| Formula | Space group | Case | Functional | Remark | Result |
|---|---|---|---|---|---|
| stannite Cu₂HgSiTe₄ | - | titanium substitutional on mercury (Ti_Hg), 1 in every 4 substituted | r²SCAN | - | total spin magnetic moment of the cell 1.988 μ_B; maximum spin magnetic moment on a single atom 1.595 μ_B |
| orthorhombic Ga₄Al₄P₅As₃ | Pmm2 | neutral phosphorus on the gallium site (P_Ga) (site 2 of 4), periodic cell with 32 atoms | optPBE-vdW | doubtful | total spin magnetic moment of the cell 0.217 μ_B; maximum spin magnetic moment on a single atom 0.027 μ_B |
| cubic copper(I) tetracyanoborate (CuBC₄N₄) | P4̄3m | lead substitutional on boron (Pb_B), 1 in every 4 substituted | PBEsol | - | total spin magnetic moment of the cell 0.982 μ_B; maximum spin magnetic moment on a single atom 0.194 μ_B |
| monoclinic potassium tantalate (KTaO₃) | C2/m | titanium substitutional on tantalum (Ti_Ta) (5-fold site), 12.5% Ti-doped | LDA | - | total spin magnetic moment of the cell 0.995 μ_B; maximum spin magnetic moment on a single atom 0.210 μ_B |
| orthorhombic copper germanate | - | ruthenium substitutional on germanium (Ru_Ge), 25% Ru-doped | r²SCAN | not the ground state; doubtful: the moment doesn't fit the electron count, so bands are partly filled on this k-mesh | total spin magnetic moment of the cell 3.691 μ_B; maximum spin magnetic moment on a single atom 0.645 μ_B |
| orthorhombic copper(II) tantalate (CuTa₂O₆) | Imm2 | gold substitutional on copper (Au_Cu), 1 in every 4 substituted | PBE0 | - | total spin magnetic moment of the cell 2 μ_B; maximum spin magnetic moment on a single atom 0.756 μ_B |
| AgCuF6 | R-3 | Zn substituting for Cu, 1 in 4 | SCAN+rVV10 | doubtful: the moment doesn't fit the electron count, so bands are partly filled on this k-mesh | total spin magnetic moment of the cell 2.074 μ_B; maximum spin magnetic moment on a single atom 0.524 μ_B |
| monoclinic BiAlB₂O₆ | C2 | germanium substitutional on aluminum (Ge_Al), 1 in every 4 substituted | WC | - | total spin magnetic moment of the cell 1 μ_B; maximum spin magnetic moment on a single atom 0.556 μ_B |
| rhombohedral Ca₃Pt₂Ni₇ | R3̄m | neutral nickel on the platinum site (Ni_Pt), periodic cell with 36 atoms | LDA | doubtful | total spin magnetic moment of the cell 1.145 μ_B |
| copper molybdate-III | - | fluorine substitutional on oxygen (F_O) (next to 1 Cu and 1 Mo), 1 in every 16 substituted | LDA | not the ground state; doubtful | total spin magnetic moment of the cell 0.000 μ_B; maximum spin magnetic moment on a single atom 0.000 μ_B |
| rhombohedral Mg₂Ti₃AlS₈ | R3̄m | neutral titanium vacancy (V_Ti), periodic cell with 28 atoms | HISS | - | total spin magnetic moment of the cell 2 μ_B; maximum spin magnetic moment on a single atom 0.873 μ_B |
| L12-ordered CoPt₃ | - | tin substitutional on platinum (Sn_Pt), 1 in every 24 substituted | BEEF-vdW | doubtful | total spin magnetic moment of the cell 22.23 μ_B |
| In7NAs6 | R3m | neutral In vacancy (site 2 of 7), 42-atom cell | TM | doubtful: the moment doesn't fit the electron count, so bands are partly filled on this k-mesh | total spin magnetic moment of the cell 2.728 μ_B; maximum spin magnetic moment on a single atom 0.496 μ_B |
| rhombohedral Co₂Pd₃ | R3̄m | neutral cobalt vacancy (V_Co), periodic cell with 35 atoms | r²SCAN | - | total spin magnetic moment of the cell 32.16 μ_B; maximum spin magnetic moment on a single atom 2.180 μ_B |
| rhombohedral CsCrTe₂ | R3m | neutral chromium vacancy (V_Cr), periodic cell with 28 atoms | r²SCAN | - | total spin magnetic moment of the cell 15 μ_B; maximum spin magnetic moment on a single atom 3.327 μ_B |
| α-vanadium pentoxide | - | magnesium substitutional on vanadium (Mg_V), 1 in every 8 substituted | r²SCAN | doubtful: the cell's symmetry or starting geometry may have kept it from a lower structure | total spin magnetic moment of the cell 3 μ_B; maximum spin magnetic moment on a single atom 1.767 μ_B |
| rhombohedral Ga₇P₃As₄ | R3m | neutral arsenic vacancy (V_As) (site 2 of 4), periodic cell with 42 atoms | HSE06 | doubtful | total spin magnetic moment of the cell 0.500 μ_B; maximum spin magnetic moment on a single atom 0.053 μ_B |
| orthorhombic SrCaHf₂O₆ | Imm2 | indium substitutional on hafnium (In_Hf), 1 in every 6 substituted | CAM-B3LYP | - | total spin magnetic moment of the cell 1 μ_B |
| B20 RuGe | P213 | Cl substituting for Ge, 25% Cl | r²SCAN | - | total spin magnetic moment of the cell 1 μ_B; maximum spin magnetic moment on a single atom 0.286 μ_B |
| In6Ga2PtO8 | Fm-3m | Pb substituting for In, 1 in 12 | LDA | doubtful | total spin magnetic moment of the cell 0.254 μ_B; maximum spin magnetic moment on a single atom 0.019 μ_B |
| tetragonal Cd₂GeSe₄ | I4̄ | arsenic substitutional on selenium (As_Se), 1 in every 20 substituted | r²SCAN+D3(BJ) | - | total spin magnetic moment of the cell 1 μ_B; maximum spin magnetic moment on a single atom 0.406 μ_B |
| tetragonal Cd₈PS₅Te₂ | P4̄2m | dopants on mutually distant sites | PBEsol | doubtful | total spin magnetic moment of the cell 0.456 μ_B; maximum spin magnetic moment on a single atom 0.088 μ_B |
| layered lithium chromium oxide | R3̄m | fluorine substitutional on oxygen (F_O), 1 in every 14 substituted | PBEsol | not the ground state; doubtful: the moment doesn't fit the electron count, so bands are partly filled on this k-mesh | total spin magnetic moment of the cell 21.56 μ_B; maximum spin magnetic moment on a single atom 2.506 μ_B |
| tetragonal CsNa₂SbSe₄ | I4̄2m | neutral cesium vacancy (V_Cs), periodic cell with 32 atoms | TASK | doubtful: the moment doesn't fit the electron count, so bands are partly filled on this k-mesh | total spin magnetic moment of the cell 0.838 μ_B; maximum spin magnetic moment on a single atom 0.078 μ_B |